Computed values

Crystal; Symmetry; Theory; Remark; Mixing energy relative to WO₃ and MoO₃ in the P21/c structure [meV/atom]
WMo₃O₁₂; P1, triclinic; PET-OMat-S (machine-learned potential); doubtful; 8.937